Simulation summary

| compound | space group | theory | average nearest-neighbor distance at the 12-coordinate Mg site [Å] |
|---|---|---|---|
| Hf4PtMg intermetallic | C2/m | r²SCAN | 3.079 |